DFT results

1. bixbyite In2O3 (Ia-3), F on O's site next to interstitial F, charge +1, spin 1/2, about C1 symmetry, nucleus: In with 6 O at 2.09 to 2.22 Å, 2.09 Å from the atom with the most spin: hybrid DFT (HSE06) e²Qq/h of ¹¹⁵In 198 MHz, η 0.80, net unpaired spin inside the atomic Voronoi polyhedron -0.008 electrons, s contribution to the site's PAW-sphere spin magnetisation -0.011 electrons, local p-channel spin population (PAW-sphere projection) -0.010 electrons, d-orbital spin population in the atom's PAW sphere 0.008 electrons